Simulation summary

Ga4PBiSb2 (space group Pmm2) was studied in SevenNet-0 (machine-learned potential), where its formation enthalpy equals -0.13 eV/atom. Within HISS, V4WAl (space group P4/mmm) is found to have a volume of 13.7 Å³ per atom. Within r2SCAN meta-GGA, Sn2GeSi (space group R3m) (+3% biaxial strain in the (0001) plane) is found to have a total energy per atom referenced to zero strain of 19.56 meV/atom and a mean biaxial stress (tension positive) of 3.665 GPa. Within MACE-MPA-0 (machine-learned potential), Ta3NbAl4 (space group Pm) (remark: without LO-TO splitting) is found to have a highest optical phonon frequency at Γ of 281 cm-1. Li2CdBr4 (space group P-42m) was studied in PBEsol+U+D3(BJ)-ATM, where its elastic-constant Debye temperature TD equals 140.3 K. BaLaGa4 (space group P6/mmm) was studied in HSE06 hybrid DFT, where its formation enthalpy equals -0.67 eV/atom. Within MACE-MPA-0+D3(BJ) (machine-learned potential), Li4CuNCl2 (space group Immm) is found to have a compression modulus of 39 GPa. Within GGA-PBEsol, TiTaWMo (space group Cmm2) is found to have a min. optical phonon freq. at Γ (imag. as negative) of 83.77 cm-1, an electron-phonon interaction constant lambda of 0.647 and a conduction-electron mean free path at 300 K of 4.587 nm. CsAgSiF6 (space group P312) was studied in PET-MAD-S 1.6 (machine-learned potential), where its volume equals 18.9 Å³ per atom. Within SCAN+rVV10, Na3Hg2In3Te8 (space group P-4) is found to have a volume of 36.5 Å³ per atom. HfZrMo2Si2 (space group I4mm) was studied in GGA-PBEsol, where its theoretical VBM–CBM gap equals 0.00 eV. BeZnSeTe (space group R3m) was studied in r2SCAN meta-GGA, where its min. optical phonon freq. at Γ (imag. as negative) equals 38.45 cm-1. In4P3Sb (space group R3m) (on the lattice of In4As3Sb) was studied in PET-OMat-S (machine-learned potential), where its min. optical phonon freq. at Γ (imag. as negative) equals 23.84 cm-1. Pt2Te2Cl3F (space group P1) was studied in rVV10, where its theoretical VBM–CBM gap equals 0.81 eV. Within SevenNet-0 (machine-learned potential), LiAgPbSnS2Se2 (space group P1) is found to have a volume of 26.5 Å³ per atom. CsLiCdO2 (space group P3m1) was studied in r2SCAN meta-GGA, where its formation enthalpy equals -1.41 eV/atom. spinel magnesium orthogermanate was studied in vdW-DF2, where its min. optical phonon freq. at Γ (imag. as negative) equals 198.4 cm-1. ordered In0.25Ga0.5Al0.25Sb (space group I-4) was studied in r2SCAN meta-GGA, where its theoretical minimum direct band gap equals 0.680 eV. Within HISS, Ra4SO3 (space group C2/m) is found to have a me* of 0.33 mₑ. Within HSE06 hybrid DFT, ordered VMo0.25W0.75 (space group Fmmm) is found to have a compression modulus of 261 GPa. HfMoTe4 (space group P2) was studied in r²SCAN+rVV10, where its volume equals 28.0 Å³ per atom. Ta5VC3 (space group P3m1) was studied in r2SCAN meta-GGA, where its volumetric mass density equals 13.71 g/cm³, its mean nearest-neighbor separation equals 2.158 Å, its a-axis lattice constant equals 3.082 Å, its cell parameter along the c axis equals 14.60 Å and its avg. NN distance at the V site (3 neighbors) equals 2.077 Å. Within r²SCAN+D3(BJ), 1T-VTe2 (space group P-3m1) (+4.5% shear strain between [1-100] and [11-20]) is found to have a net magnetization of 0.43 μB per atom. Within HSEsol, α-hafnium (-1% (10-10) biaxial strain) (remark: without LO-TO splitting) is found to have a highest optical phonon frequency at Γ of 98 cm-1.